r2SCAN predicts that Rb$_{3}$AcSb$_{2}$O$_{6}$ in P$\bar{3}$m1, no. 164 has an antimony 5s occupation number per atom of 1.3, a Sb 5s-band center vs. VBM (occupied states) of -6.17 eV, an antimony 5p occupation number per atom of 1.8, a Sb 5p-band center vs. VBM (occupied states) of -2.76 eV, an oxygen 2p occupation number per atom of 5.0 and an O 2p-band center vs. VBM (occupied states) of -1.83 eV.
r2SCAN predicts that Ag$_{2}$In$_{3}$ in P$\bar{3}$m1, no. 164 has a volume per atom of 22.9 Å^3/atom.
r2SCAN+rVV10 gives Ac$_{3}$SbN$_{2}$ in Cmcm, no. 63 a hole effective mass along the b axis of 0.37 m0, an effective hole mass along the crystallographic c axis of 0.61 m0 and a hole mass along the a-axis of 0.63 m0.
r2SCAN+rVV10 predicts that C$_{13}$H$_{18}$N$_{2}$O$_{4}$ in P$\bar{1}$, no. 2 has a formation energy of -0.35 eV/atom.
r2SCAN+rVV10 shifted to the HSE06 gap predicts that Ag$_{2}$HgGeSe$_{2}$S$_{2}$ in Fmm2, no. 42 has a n(0) of 2.90, an ε$_{inf}$ of 8.42, a real refractive index (589 nm) of 3.08, a birefringence in the long-wavelength limit of 0.166, a double refraction for 589 nm light of 0.226 and an E$_{onset}$ (direct absorption, α = 1/μm) of 0.86 eV.
r2SCAN predicts that LaMg$_{3}$In$_{2}$ in C2/m, no. 12 has a bare intraband plasma frequency ħω_p of 2.46 eV, a smallest eigenvalue of the unscreened plasma frequency tensor of 1.78 eV, an energy of the lowest plasmon mode of 11.55 eV, a LSPR quality factor −ε′/ε″ (λ = 633 nm) of 0.28, a solar absorptance α$_{s}$ (opaque) of 36 % and a luminous transmittance of a 10 nm thick film of 17 %.
r2SCAN predicts that Sr$_{5}$Pd$_{2}$Zn$_{5}$ in C2/m, no. 12 has an electric field gradient V$_{zz}$ at Pd of 5.95 ×10²¹ V/m², a η$_{Q}$(Pd) of 0.14, a Pd quadrupolar coupling magnitude of 94.9 MHz and a highest-frequency Pd NQR line of 28.4 MHz.
r2SCAN gives Sc2InSe4 in Cmcm a scandium 3d occupation number per atom of 1.6, an indium 5s occupation number per atom of 1.4, a mean energy of the filled indium 5s states measured from the Fermi level of -4.21 eV, an indium 5p occupation number per atom of 1.3, a selenium 4p occupation number per atom of 4.7 and a mean energy of the filled selenium 4p states measured from the Fermi level of -3.17 eV.
r2SCAN gives Sr$_{2}$Pt in P$\bar{6}$2m, no. 189 a platinum 5d occupation number per atom of 9.6 and a mean energy of the filled platinum 5d states measured from the Fermi level of -2.81 eV.
r2SCAN+rVV10 predicts that the 121Sb Mössbauer spectrum of AuSn$_{3}$Sb$_{2}$ in Immm, no. 71 has an isomer shift (IS) at the Sb site relative to InSb of -2.38 mm/s, a Mössbauer quadrupole coupling of antimony of 5.64 mm/s, an electric field gradient V$_{zz}$ at Sb of -12.9 ×10²¹ V/m² and a η$_{Q}$(Sb) of 0.85.
r2SCAN gives Ca$_{2}$Au$_{3}$Ga$_{2}$ in C2/m, no. 12 a DOS at the Fermi level (SOC included) of 0.45 per eV per atom.
r2SCAN gives SrMg4AgZn2 in R-3m an interband ε$_{2}$ at 0.5 eV of 75, an interband ε$_{2}$ at 0.75 eV of 55, an interband ε$_{2}$ at 1 eV of 43, an interband ε$_{2}$ at 1.25 eV of 30, an interband ε$_{2}$ at 1.5 eV of 28 and an interband ε$_{2}$ at 2 eV of 18.